Simulation summary

hexagonal Au2Ta (#191); PBEsol; elastic tensor component C13: 114.6 GPa; elastic tensor component C33: 420.3 GPa; elastic tensor component C44: 41.10 GPa; Voigt-Reuss-Hill Poisson ratio ν_VRH: 0.352; longitudinal sound velocity vl (polycrystalline): 4.064 km s⁻¹; polycrystalline shear wave velocity: 1.943 km s⁻¹
GaSiO3 (P-31m); PBEsol; elastic tensor component C13: 69.47 GPa; elastic tensor component C33: 208.4 GPa; elastic tensor component C44: 41.32 GPa; Voigt-Reuss-Hill Poisson ratio ν_VRH: 0.287; longitudinal sound velocity vl (polycrystalline): 7.659 km s⁻¹; polycrystalline shear wave velocity: 4.186 km s⁻¹
tetragonal NbTaZr (#107); PBEsol; elastic tensor component C13: 102.1 GPa; elastic tensor component C33: 207.5 GPa; elastic tensor component C44: 33.52 GPa; direction-averaged Drude plasma frequency: 5.615 eV; ab-plane unscreened plasma frequency: 6.101 eV; ωp ∥ c: 4.487 eV
tetragonal SnAl2Te (#122); PBEsol; elastic tensor component C13: 34.16 GPa; elastic tensor component C33: 67.88 GPa; elastic tensor component C44: 29.22 GPa; Voigt-Reuss-Hill Poisson ratio ν_VRH: 0.282; longitudinal sound velocity vl (polycrystalline): 4.285 km s⁻¹; polycrystalline shear wave velocity: 2.361 km s⁻¹
Rb2PI5 (I4mm); HISS; elastic tensor component C13: 7.24 GPa; elastic tensor component C33: 13.41 GPa; elastic tensor component C44: 5.95 GPa; Voigt-Reuss-Hill Poisson ratio ν_VRH: 0.274; longitudinal sound velocity vl (polycrystalline): 2.023 km s⁻¹; polycrystalline shear wave velocity: 1.129 km s⁻¹
tetragonal RuNb3 (#123); r²SCAN; elastic tensor component C13: 141.9 GPa; elastic tensor component C33: 341.5 GPa; elastic tensor component C44: 70.93 GPa; Voigt-Reuss-Hill Poisson ratio ν_VRH: 0.345; longitudinal sound velocity vl (polycrystalline): 5.785 km s⁻¹; polycrystalline shear wave velocity: 2.812 km s⁻¹
CaBi2ZrO6 (R-3); SG4; elastic tensor component C13: 39.51 GPa; elastic tensor component C33: 128.5 GPa; elastic tensor component C44: 46.03 GPa; Voigt-Reuss-Hill Poisson ratio ν_VRH: 0.260; longitudinal sound velocity vl (polycrystalline): 4.580 km s⁻¹; polycrystalline shear wave velocity: 2.609 km s⁻¹
trigonal Ga2In2S3Se (#156); PBEsol+D3(BJ); elastic tensor component C13: 15.93 GPa; elastic tensor component C33: 55.51 GPa; elastic tensor component C44: 12.77 GPa; Voigt-Reuss-Hill Poisson ratio ν_VRH: 0.267
tetragonal Y2SbTe (#123); PBEsol; elastic tensor component C13: 14.27 GPa; elastic tensor component C33: 177.8 GPa; elastic tensor component C44: 21.94 GPa; direction-averaged Drude plasma frequency: 4.415 eV; ab-plane unscreened plasma frequency: 4.393 eV; ωp ∥ c: 4.460 eV
tetragonal InFrO2 (#122); PBEsol; elastic tensor component C13: 41.67 GPa; elastic tensor component C33: 44.56 GPa; elastic tensor component C44: 23.30 GPa; Voigt-Reuss-Hill Poisson ratio ν_VRH: 0.346; longitudinal sound velocity vl (polycrystalline): 3.148 km s⁻¹; polycrystalline shear wave velocity: 1.526 km s⁻¹
tetragonal TiZnN2 (#122); PBEsol; elastic tensor component C13: 149.8 GPa; elastic tensor component C33: 228.6 GPa; elastic tensor component C44: 80.22 GPa; Voigt-Reuss-Hill Poisson ratio ν_VRH: 0.348; longitudinal sound velocity vl (polycrystalline): 7.080 km s⁻¹; polycrystalline shear wave velocity: 3.416 km s⁻¹
rhombohedral RhLaH6 (#166); LDA; elastic tensor component C13: 43.72 GPa; elastic tensor component C33: 114.1 GPa; elastic tensor component C44: 47.51 GPa; Voigt-Reuss-Hill Poisson ratio ν_VRH: 0.230; longitudinal sound velocity vl (polycrystalline): 4.908 km s⁻¹; polycrystalline shear wave velocity: 2.906 km s⁻¹
FeCo2Sn4 (I4/mmm); PBEsol; elastic tensor component C13: 81.55 GPa; elastic tensor component C33: 177.6 GPa; elastic tensor component C44: 23.27 GPa; maximum site-projected spin moment: 1.556 μB; Voigt-Reuss-Hill Poisson ratio ν_VRH: 0.371; longitudinal sound velocity vl (polycrystalline): 4.144 km s⁻¹
CuAu-ordered GaCuS2 (#115); LDA; elastic tensor component C13: 80.32 GPa; elastic tensor component C33: 131.1 GPa; elastic tensor component C44: 55.81 GPa; Voigt-Reuss-Hill Poisson ratio ν_VRH: 0.318; longitudinal sound velocity vl (polycrystalline): 5.705 km s⁻¹; polycrystalline shear wave velocity: 2.946 km s⁻¹
trigonal Al2AuNi (#156); PBEsol; elastic tensor component C13: 100.5 GPa; elastic tensor component C33: 237.1 GPa; elastic tensor component C44: 46.13 GPa; direction-averaged Drude plasma frequency: 6.317 eV; ab-plane unscreened plasma frequency: 6.125 eV; ωp ∥ c: 6.683 eV
Mg4SSe2Te (P-4m2); r²SCAN; elastic tensor component C13: 42.66 GPa; elastic tensor component C33: 56.99 GPa; elastic tensor component C44: 24.29 GPa; Voigt-Reuss-Hill Poisson ratio ν_VRH: 0.344; longitudinal sound velocity vl (polycrystalline): 4.734 km s⁻¹; polycrystalline shear wave velocity: 2.310 km s⁻¹
tetragonal PdPtAl2 (#123); PBEsol; elastic tensor component C13: 172.5 GPa; elastic tensor component C33: 213.4 GPa; elastic tensor component C44: 88.47 GPa; direction-averaged Drude plasma frequency: 7.764 eV; ab-plane unscreened plasma frequency: 7.841 eV; direction-averaged ρλ: 8.315 10⁻¹⁶ Ω m²
rhombohedral AgScSSe (#160); PBEsol; elastic tensor component C13: 60.81 GPa; elastic tensor component C33: 145.8 GPa; elastic tensor component C44: 13.31 GPa; Voigt-Reuss-Hill Poisson ratio ν_VRH: 0.372; longitudinal sound velocity vl (polycrystalline): 4.448 km s⁻¹; polycrystalline shear wave velocity: 2.010 km s⁻¹
tetragonal PbSr4Se5 (#87); PBEsol; elastic tensor component C13: 14.68 GPa; elastic tensor component C33: 113.0 GPa; elastic tensor component C44: 19.04 GPa; Voigt-Reuss-Hill Poisson ratio ν_VRH: 0.252; longitudinal sound velocity vl (polycrystalline): 3.967 km s⁻¹; polycrystalline shear wave velocity: 2.286 km s⁻¹
Ga2Al4P3As3 (P-4m2); PBEsol; elastic tensor component C13: 58.22 GPa; elastic tensor component C33: 118.3 GPa; elastic tensor component C44: 56.57 GPa; Voigt-Reuss-Hill Poisson ratio ν_VRH: 0.263; Vickers hardness predicted by an empirical model: 6.678 GPa; longitudinal sound velocity vl (polycrystalline): 6.152 km s⁻¹
hexagonal BeRbSb (#187); PBEsol; elastic tensor component C13: 6.90 GPa; elastic tensor component C33: 51.25 GPa; elastic tensor component C44: 14.30 GPa; Voigt-Reuss-Hill Poisson ratio ν_VRH: 0.210; longitudinal sound velocity vl (polycrystalline): 3.921 km s⁻¹; polycrystalline shear wave velocity: 2.375 km s⁻¹
tetragonal In2TeSe (#99); HSE06; elastic tensor component C13: 23.43 GPa; elastic tensor component C33: 35.51 GPa; elastic tensor component C44: 9.13 GPa; Voigt-Reuss-Hill Poisson ratio ν_VRH: 0.309; longitudinal sound velocity vl (polycrystalline): 3.089 km s⁻¹; polycrystalline shear wave velocity: 1.625 km s⁻¹
LuScCu2O2Te2 (P4mm); PBEsol; elastic tensor component C13: 55.20 GPa; elastic tensor component C33: 127.7 GPa; elastic tensor component C44: 21.02 GPa; Voigt-Reuss-Hill Poisson ratio ν_VRH: 0.326; longitudinal sound velocity vl (polycrystalline): 4.175 km s⁻¹; polycrystalline shear wave velocity: 2.123 km s⁻¹
Rb2MgSiS4 (I-42m); PBEsol; elastic tensor component C13: 9.05 GPa; elastic tensor component C33: 96.57 GPa; elastic tensor component C44: 10.02 GPa; Voigt-Reuss-Hill Poisson ratio ν_VRH: 0.281; longitudinal sound velocity vl (polycrystalline): 3.946 km s⁻¹; polycrystalline shear wave velocity: 2.178 km s⁻¹